Simulation summary

According to TASK, near-interface Hf_Ga in an a-HfO2/a-InGaZnO4 stack (at a depth of 1.1 Å in amorphous InGaZnO4 from interface 1, 5-fold coordinated by O) (remark: one site in one model; shallow levels aren't counted) has a stable charge state across the a-InGaZnO4 band gap of 1 e.
At the DFT-r2SCAN level, C_O-H complex near the a-SiO2/a-InGaZnO4 interface (2.2 Å into the a-InGaZnO4 from interface 2) (remark: one site in one model; shallow levels aren't counted; the passivant doesn't stay bonded at the defect; includes a wider rearrangement of the stack) shows a stable charge state across the a-InGaZnO4 band gap of 7 e.